Simulation summary

| compound | system | functional | remark | result |
|---|---|---|---|---|
| [CH3][N]1[SiH2]2[N]([CH3])[C]12[CH3] adsorbed on Ni/Si-terminated NiSi(010) (axes b < a < c) | - | rev-vdW-DF2 | a bond is so stretched that an adsorbate may be little more than its pieces; some starts fell apart, so it may be short-lived | shortest N–Si bond length between adsorbate and surface 1.87 angstrom; shortest Si–Ni bond length between adsorbate and surface 2.25 angstrom; shortest H–Ni bond length between adsorbate and surface 1.58 angstrom; shortest C–Si bond length between adsorbate and surface 2.04 angstrom; longest C–N bond in the adsorbed species 1.53 angstrom; longest N–Si bond in the adsorbed species 1.99 angstrom |
| tmeda adsorbed on Si-terminated NiSi2(111) precovered with 5.2 Cl per nm² | 1.15 nm² cell, tmeda: tetramethylethylenediamine | rev-vdW-DF2 | - | shortest N–Si bond length between adsorbate and surface 2.06 angstrom; longest C–N bond in the adsorbed species 1.50 angstrom; carbon–carbon bond length in the adsorbate 1.54 angstrom |